DFT results

Q: What does v2-sregTM give for a sheet of monoclinic tantalum manganese sulfide (TaMn$_{2}$S$_{6}$) (space group C2/m) (1 ML)?
A: The DOS within ~0.2 eV of E$_{F}$ is 0.360 states/eV per atom, the degree of spin polarisation around E$_{F}$ is -83.39 % and the maximum spin magnetic moment on a single atom is 2.607 μ_B.

Q: What does HSE06 give for the Se$_{\mathrm{Cl}}$ defect (site 2 of 4) in monoclinic gallium(I) tetrachloroaluminate (GaAlCl$_{4}$) (space group P2$_{1}$/c) (1 out of 16)?
A: The calculated largest eigenvalue gap in the neighborhood of the Fermi level is 2.635 eV, the calculated gap between the highest occupied and lowest unoccupied levels is 1.335 eV, the net μ$_{spin}$ per cell is 1 μ_B and the maximum spin magnetic moment on a single atom is 0.288 μ_B.